Simulation summary

Al2 La2 Os1 Pt1 (Pmc2_1) / DFT (r2SCAN) / formation energy: -0.75 eV/atom